{"compound": "lithium palladium oxide (Li2PdO2)", "space_group": "Immm", "system": "electron self-trapping", "method": "r2SCAN", "trapping energy [eV]": 0.45, "level below conduction band [eV]": 1.32, "distortion energy [eV]": 0.87, "hopping barrier [eV]": 0.26}
{"compound": "SnF4", "space_group": "I4/mmm", "system": "self-trapped electron", "method": "r2SCAN+rVV10", "remark": "no self-trapped carrier was found", "trapping energy [eV]": 0.00}